Computed values

Within rev-vdW-DF2, the band of the bend of OH bonded to Hf and Si (one mode per cell) at the reacting site before the step O-HfCl3* + MeNH2 → O-HfCl2(NHMe)* + HCl (earlier: HfCl4 binds at O-H and loses Cl as HCl) on (101)-oriented alpha-cristobalite SiO₂ with 4.9 Q3 Si-OH surface sites per nm² (slab model with a cell area of 1.6 nm²) (remark: not checked against measurements) is found to have an infrared intensity (per cell, field normal to the surface) of 110 km/mol.
The band of the symmetric Si-Cl stretch of Cl bonded to Si (mixed with the motion of the slab's own bonds; Si-Si stretch of Si bonded to three Cl and Si; the lower in wavenumber of 2 such; one mode per cell) at the reacting site after the step SiHCl3(g) → SiCl3* + H* (at the two atoms of one dimer (bare Si and bare Si)) on clean, 2×1-reconstructed (001) face of silicon (slab model with a cell area of 2.4 nm²) was studied in PBEsol (remark: not checked against measurements; the product may have lower forms; less sure, as it couples to atoms that were held), where its infrared intensity (per cell, field normal to the surface) equals 3.9 km/mol.
The band of the Si-N stretch of NH bonded to Hf and Si (one mode per cell) at the reacting site after the step N-H* + Hf(NMe2)4 → N-Hf(NMe2)3* + HNMe2 on (0001)-oriented β-Si₃N₄ with 6.0 NH₂ and 6.0 NH surface species per nm² (slab model with a cell area of 1.5 nm²) was studied in r2SCAN+rVV10 (remark: not checked against measurements; the product may have lower forms), where its infrared intensity (per cell, field normal to the surface) equals 100 km/mol.
Within r2SCAN+rVV10, the band of the antisymmetric Hf-O stretch of O bonded to four Hf (mixed with the symmetric Hf-O stretch of OH bonded to two Hf; Hf-O stretch of O bonded to C and Hf; one mode per cell) at the reacting site after the step O-H* + Hf(OMe)4 → O-Hf(OMe)3* + MeOH on hydroxylated monoclinic HfO2(-111), with 2.3 terminal OH and 2.3 bridging OH per nm² (1.3 nm² cell) (remark: not checked against measurements; the product may have lower forms; less sure, as it couples to atoms that were held) is found to have an infrared intensity (per cell, field normal to the surface) of 18 km/mol.
The band of the umbrella of CH3 bonded to C (one mode per cell) at the reacting site after the step O-H* + ZnEt2 → O-ZnEt* + C2H6 on a-InGaZnO₄ with 6.9 surface OH sites per nm² (slab model with a cell area of 1.2 nm²) was studied in rev-vdW-DF2 (remark: not checked against measurements; one small patch, and a learned potential made the glass; the product may have lower forms), where its infrared intensity (per cell, field normal to the surface) equals 2.6 km/mol.